formula, space group, method, formation energy [eV per atom], experiment
orthorhombic CsNiMnF6, "Imma, orthorhombic", r2SCAN+U, -2.7, -
CdFeS2, P-4m2, r2SCAN meta-GGA, -0.6, -
tetragonal NaBi, "I41/amd, tetragonal", r2SCAN meta-GGA, -0.3, NaBi (P4/mmm): formation enthalpy -15.6 kcal/mol (298 K)
KFe4Bi12, Im-3, r2SCAN meta-GGA, 0.2, -